Computed values

C_O+H near the a-SiO₂/a-InGaZnO₄ interface (model 2), 3.4 Å into the amorphous InGaZnO4 from interface 2 by TASK (remark: one site in one model; a metastable level in HSE06; the same calculation in HSE06 missed its lab check) => 0/-1 trap level above the valence band edge of amorphous InGaZnO₄ 1.13 eV